We ran DFT-PBEsol on orthorhombic ordered InP$_{0.5}$As$_{0.5}$ [Ama2, no. 40] and found that its formation energy is -0.2 eV per atom. We ran MACE-MPA-0 (machine-learned potential) on monoclinic ordered Ga$_{0.75}$In$_{0.25}$Bi [Cm, no. 8] and found that its formation energy is 0.0 eV per atom. When rhombohedral ordered Mg$_{0.4}$Zn$_{0.6}$O [R3m, no. 160] is calculated with MACE-MPA-0 (machine-learned potential), the formation energy is -2.0 eV per atom. When tetragonal CaPdCoSb$_{2}$ [P$\bar{4}$m2, no. 115] is calculated with PET-OMat-S (machine-learned potential), the formation energy is -0.4 eV per atom. We ran PET-OMAD-S (machine-learned potential) on tetragonal ordered Zn$_{0.5}$Hg$_{0.5}$Se [P$\bar{4}$m2, no. 115] and found that its formation energy is -0.4 eV per atom. We ran PET-OMat-S (machine-learned potential) on tetragonal Sc$_{2}$V$_{2}$NiCu [P4/mmm, no. 123] and found that its formation energy is 0.0 eV per atom. We ran DFT (LDA) on Mg3Hg3Se2Te4 [P3m1] (remark: doubtful: it includes the strain energy of another functional's geometry) and found that its formation energy is -0.6 eV per atom. We ran DFT (LDA) on orthorhombic W$_{2}$In$_{2}$PC [Amm2, no. 38] and found that its formation energy is 0.2 eV per atom. When hexagonal ordered Ta$_{0.5}$Nb$_{0.5}$WS$_{4}$ [P$\bar{6}$m2, no. 187] is calculated with MACE-MPA-0 (machine-learned potential) (remark: doubtful: it includes the strain energy of another functional's geometry), the formation energy is -0.9 eV per atom. When orthorhombic NaPBr$_{4}$ [Cmcm, no. 63] is calculated with PBE+D3(BJ), the formation energy is -0.8 eV per atom. We ran DFT-r2SCAN on tetragonal LiCuH$_{2}$ [P4/mmm, no. 123] and found that its formation energy is -0.1 eV per atom. When ZnIn2Se4 [I-4] is calculated with DFT (LDA) (remark: doubtful: it includes the strain energy of another functional's geometry), the formation energy is -0.5 eV per atom. We ran DFT-r2SCAN on monoclinic ordered Ga$_{0.4}$Al$_{0.6}$P$_{0.4}$As$_{0.6}$ [Cm, no. 8] (remark: doubtful: it includes the strain energy of another functional's geometry) and found that its formation energy is -0.6 eV per atom. We ran DFT-PBEsol on tetragonal SnSi$_{2}$C$_{3}$ [I$\bar{4}$m2, no. 119] and found that its formation energy is 0.2 eV per atom. We ran DFT-PBE on orthorhombic TaCoSi [Pnma, no. 62] and found that its formation energy is -0.7 eV per atom. We ran DFT-PBE on orthorhombic PbSi$_{3}$C$_{2}$Ge$_{2}$ [Cmm2, no. 35] and found that its formation energy is 0.4 eV per atom. When LuTaO4 [P-4m2] is calculated with DFT-PBE (remark: doubtful), the formation energy is -3.0 eV per atom. We ran DFT-r2SCAN on orthorhombic ordered Si$_{0.375}$Ge$_{0.625}$ [Pmm2, no. 25] and found that its formation energy is 0.0 eV per atom. When a 2D sheet of Sn$_{2}$ZrTe$_{4}$Se$_{2}$ is calculated with DFT-PBEsol, the formation energy is -0.4 eV per atom. When monoclinic Al$_{2}$B$_{2}$N$_{3}$P [Cm, no. 8] is calculated with DFT-r2SCAN (remark: doubtful: it includes the strain energy of another functional's geometry), the formation energy is -0.6 eV per atom. We ran PBE+U on orthorhombic Mn$_{2}$TaNbO$_{7}$ [Cmc2$_{1}$, no. 36] and found that its formation energy is -2.7 eV per atom. We ran DFT-PBEsol on MgZnSSe [R3m] and found that its formation energy is -0.9 eV per atom. When monoclinic ordered Sc$_{0.75}$Al$_{0.25}$N [P2$_{1}$/m, no. 11] is calculated with PET-OMat-S (machine-learned potential), the formation energy is -1.7 eV per atom. We ran PBE+U on tetragonal Na$_{2}$LiNiO$_{3}$ [P4$_{2}$/mnm, no. 136] and found that its formation energy is -1.5 eV per atom. When trigonal ZnSnN$_{2}$ (zinc tin nitride) [P3m1, no. 156] is calculated with RPBE (remark: doubtful: it includes the strain energy of another functional's geometry), the formation energy is 0.3 eV per atom. When L12 ScGa3 [Pm-3m] is calculated with SCAN, the formation energy is -0.6 eV per atom. We ran PET-OMAD-S (machine-learned potential) on rhombohedral Hf$_{3}$C$_{2}$ [R3m, no. 160] and found that its formation energy is -0.8 eV per atom. When rhombohedral ordered Sn$_{0.25}$Ge$_{0.75}$O$_{2}$ [R$\bar{3}$, no. 148] is calculated with PW91 (remark: doubtful: it includes the strain energy of another functional's geometry), the formation energy is -1.3 eV per atom. We ran SevenNet-l3i5 (machine-learned potential) on hexagonal YFe$_{3}$GaBi [P$\bar{6}$m2, no. 187] (remark: not the ground state) and found that its formation energy is 0.0 eV per atom. We ran DFT-PBEsol on orthorhombic MgGePb$_{2}$N$_{4}$ [Aem2, no. 39] and found that its formation energy is 0.1 eV per atom. When monoclinic Ta$_{2}$TiNbV$_{2}$C$_{4}$ [Pm, no. 6] is calculated with AM05, the formation energy is -0.6 eV per atom. When monoclinic OsIrSe$_{4}$ [P2/m, no. 10] is calculated with DFT-r2SCAN (remark: doubtful: it includes the strain energy of another functional's geometry), the formation energy is -0.1 eV per atom.